With HSE06, we obtain for ordered CdAs1.5P0.5 [C2] (remark: doubtful: it includes the strain energy of another functional's geometry) an energy of mixing from CdAs2 and CdP2 in the I4122 structure of 12.03 meV/atom.

With HSE06, we obtain for Cd4As5P3 [P2] (remark: doubtful: it includes the strain energy of another functional's geometry) an energy of mixing from CdAs2 and CdP2 in the I4122 structure of 18.47 meV/atom.

Calculations on ordered CdAs0.5P1.5 [C2] with HSE06 (remark: doubtful: it includes the strain energy of another functional's geometry) yield an energy of mixing from CdAs2 and CdP2 in the I4122 structure of 12.22 meV/atom.

Calculations on ordered CdAs0.25P1.75 [P2] with HSE06 (remark: doubtful: it includes the strain energy of another functional's geometry) yield an energy of mixing from CdAs2 and CdP2 in the I4122 structure of 7.053 meV/atom.